Calculated properties

Q: What does HSE give for K4WO5 (I4)?
A: The computed E$_{gap}$ is 4.93 eV.